Calculated properties

Formula; Space group; Theory; Remark; Result; observed
intermetallic ScPtAuIn; F4̄3m; DFT (r2SCAN); -; "optical absorption per unit volume of a small spherical particle in water between 400 and 700 nm 27 μm²/μm³; optical absorption per unit volume of a small spherical particle in water between 700 and 1350 nm 3.1 μm²/μm³"; -
Ra(OH)Cl·2H₂O; P4/nmm; r²SCAN+rVV10; -; volume per atom 12.0 Å^3/atom; -
Br1 Re3 Te4; P1̄; r²SCAN+rVV10; -; "shortest Re–Br bond length 2.55 Å; shortest Re–Re distance 2.64 Å; shortest Re–Te bond length 2.69 Å"; -
Sc2ZrN2; Immm; DFT (r2SCAN); -; "intensity reflection coefficient at 450 nm 31 %; intensity reflection coefficient at 550 nm 44 %; intensity reflection coefficient at 633 nm 51 %; intensity reflection coefficient at 650 nm 52 %"; -
Ag₂ZrS₃ (silver zirconium sulfide); C2/m; DFT (r2SCAN); -; "stiffness matrix element C44 4.1 GPa; stiffness matrix element C55 24.6 GPa; stiffness matrix element C66 5.5 GPa; stiffness matrix element C15 -19.2 GPa; stiffness matrix element C25 -15.2 GPa; stiffness matrix element C35 -22.9 GPa"; -
intermetallic Sc₄Pd₂CuAu; R3̄m; DFT (r2SCAN); -; "G-modulus 35.0 GPa; elastic modulus 95.2 GPa; Poisson coefficient 0.36; ρ 7.51 g/cm^3; bulk modulus 113 GPa; universal anisotropy index A^U 0.15"; -
C₄H₁₂Cl₄S₂Sn; P2₁/c; r²SCAN+rVV10; -; electron band mass 1.50 m_0; -
Ca₃Mn₂CmO₈; P4mm; r²SCAN+U; -; volume per atom 12.1 Å^3/atom; -
Ca3ZnP; Pnma; hybrid DFT (HSE06); -; theoretical band-gap energy 0.22 eV; -
intermetallic LaPd₂; Cmcm; DFT (r2SCAN); -; "optical absorption per unit volume of a small spherical particle in water between 400 and 700 nm 13 μm²/μm³; optical absorption per unit volume of a small spherical particle in water between 700 and 1350 nm 7.1 μm²/μm³"; -
intermetallic CaY₂Ag₃; P3̄m1; DFT (r2SCAN); -; "optical absorption per unit volume of a small spherical particle in water between 400 and 700 nm 40 μm²/μm³; optical absorption per unit volume of a small spherical particle in water between 700 and 1350 nm 6.5 μm²/μm³"; -
Cs₂LiRh₃F₁₂ (cesium lithium rhodium fluoride); R3̄m; hybrid DFT (HSE06); -; theoretical band-gap energy 3.46 eV; -
Ba2 Cu1 O8 P2; C2/m; DFT (r2SCAN); -; volume per atom 16.0 Å^3/atom; -
RbCaTmBr₆ (rubidium calcium thulium bromide); P3̄1c; r²SCAN+rVV10 shifted to the HSE06 gap; 4f levels left out; "lowest photon energy with direct absorption coefficient α_dir ≥ 1 μm⁻¹ 6.08 eV; theoretical excess of the optical onset over the energy gap 0.03 eV; lowest photon energy with direct absorption coefficient α_dir ≥ 10 μm⁻¹ 6.18 eV; α at 589 nm (direct transitions only) 0.00 per μm; limiting efficiency of a 0.5-micrometre-thick solar cell based on the direct absorption spectrum 0.0 %"; -
Ce₂Al₃Ge₄ (cerium aluminum germanide); Cmce; DFT (r2SCAN); -; "volume dependence of the magnetic moment, ∂ln m/∂ln V 0.32; bulk modulus 73.2 GPa"; -
ZrIr₅P (zirconium iridium phosphide); P4/mmm; DFT (r2SCAN); -; "shortest Ir–P bond length 2.41 Å; shortest Zr–Ir bond length 2.80 Å"; -
intermetallic V₄Fe₅Al; P4/mmm; DFT (r2SCAN); -; "avg. Bader charge (V) 0.85 e; avg. Bader charge (Fe) -0.99 e; avg. Bader charge (Al) 1.53 e"; -
C₂H₆K₃O₈P; P1̄; r²SCAN+rVV10; -; "stiffness matrix element C11 47.7 GPa; stiffness matrix element C12 17.0 GPa; stiffness matrix element C13 24.8 GPa; stiffness matrix element C22 54.8 GPa; stiffness matrix element C23 19.1 GPa; stiffness matrix element C33 64.1 GPa"; -
Pb₂BiUO₈ (lead bismuth uranium oxide); Cmmm; DFT (r2SCAN); -; volume per atom 15.5 Å^3/atom; -
UCo₄B₄ (uranium cobalt boride); P4₂/nmc; DFT (r2SCAN); -; ρ 9.78 g/cm^3; density 9.39 g/cm³ (CeCo4B4 type, X-ray diffraction)
V₆PtSi (vanadium platinum silicide); Pm3̄; DFT (r2SCAN); -; "mean Bader atomic volume of vanadium 11.0 Å3; mean Bader atomic volume of platinum 22.0 Å3; mean Bader atomic volume of silicon 18.1 Å3"; -
MgCu4Sn-type NdMgNi₄; -; DFT (r2SCAN); -; "unscreened plasma frequency 3.38 eV; Fermi velocity v_F (rms) 3.50 ×10⁵ m/s; resistivity–mean free path product (ρλ) 16.0 ×10⁻¹⁶ Ω m²; transport spin polarisation -31 %"; -
Ti6FeTe2; P-62m; DFT (r2SCAN); -; "EFG V_zz (Fe) 7.42 ×10²¹ V/m²; quadrupole asymmetry parameter for iron 0.00; EFG V_zz (Te) -5.99 ×10²¹ V/m²; quadrupole asymmetry parameter for tellurium 0.00"; -
YHf2P3; P-3m1; DFT (r2SCAN); -; E_form -1.55 eV/atom; -
intermetallic Ti₄TaMn; C2/m; DFT (r2SCAN); -; "G-modulus 65.5 GPa; elastic modulus 172 GPa; Poisson coefficient 0.31; ρ 7.47 g/cm^3; bulk modulus 151 GPa; universal anisotropy index A^U 0.21"; -
Sc₂Hf₃TiN₆ (scandium hafnium titanium nitride); C2/m; DFT (r2SCAN); -; bulk modulus B 250 GPa; -
As2 Ba1 Ge2; P4₂mc; r²SCAN+rVV10; -; "ratio of bulk modulus to shear modulus 1.58; longitudinal sound velocity v_L 4.19 km s⁻¹; transverse acoustic velocity 2.45 km s⁻¹; Debye sound velocity v_D 2.72 km s⁻¹; characteristic Debye temperature Θ 272 K; minimum lattice contribution to the thermal conductivity 0.57 W/(m K)"; -
Cu6Al; R-3; DFT (r2SCAN); -; "stiffness matrix element C11 261 GPa; stiffness matrix element C12 117 GPa; stiffness matrix element C13 80.9 GPa; stiffness matrix element C33 284 GPa; stiffness matrix element C44 38.5 GPa; stiffness matrix element C14 29.2 GPa"; -
Mg7Ni2Cu2; C2/m; DFT (r2SCAN); -; g(E_F) 0.41 per eV per atom; -
W₂MoCoB₃ (tungsten molybdenum cobalt boride); Cmcm; DFT (r2SCAN); -; "electron occupation of the 2p subshell per boron atom 2.6; normalized first moment of the occupied B 2p projected density of states about E_F -5.32 eV"; -
C12H19O4P; P21; r²SCAN+rVV10; -; "electron occupation of the 2p subshell per carbon atom 3.0; carbon 2p band centre (filled states only, valence band top at zero) -4.01 eV; electron occupation of the 1s subshell per hydrogen atom 0.7; hydrogen 1s band centre (filled states only, valence band top at zero) -4.98 eV; electron occupation of the 3p subshell per phosphorus atom 1.1; phosphorus 3p band centre (filled states only, valence band top at zero) -7.11 eV"; -
Al1 Fe1 O6 Te1; P3̄1c; r²SCAN+U shifted to the HSE06 gap; -; "refractive index perpendicular to the c axis at 589 nm 2.10; n (E ∥ c, λ = 589 nm) 2.09"; -